First-principles data

- 4H-silicon carbide, Ir at an interstitial site (Irᵢ), 4H host, defect charge +1: DFT-r2SCAN (remark: such values missed their lab check; the frozen core may make Si's shifts 10 to 20% too large) Si 2p core-electron binding energy shift ΔCEBE referenced to defect-free bulk (initial-state model, mean of 2 atoms at a distance of 2.2 Å from the defect centre) 0.65 eV, initial-state Si 2p BE shift vs. pristine bulk (one atom at 2.5 Å from the defect center, lower-valued of 2 distinct environments there) 0.23 eV, Si 2p BE shift vs. defect-free bulk in the initial-state approximation (single atom 2.5 Å from the defect centre, higher-valued of 2 environments at this distance) 0.88 eV, Si 2p core-electron binding energy shift ΔCEBE referenced to defect-free bulk (initial-state model, mean of 2 atoms at a distance of 2.7 Å from the defect centre) 0.49 eV, initial-state chemical shift of the silicon 2p binding energy for one atom 3.3 Å from the centre of the defect, referenced to the perfect lattice 0.60 eV